HSE06 hybrid DFT predicts that a F–Ti defect pair (F_i–Ti_Zr) in monoclinic ZrO2 (space group P21/c) (charge -2, spin 1/2, about C1 symmetry, nucleus: Zr with 7 O at 2.08 to 2.25 Å, 3.39 Å from the atom with the most spin) (remark: not checked against measurements) has a quadrupolar coupling constant of ⁹¹Zr of -23.5 MHz and a quadrupolar asymmetry parameter ηQ of 0.25.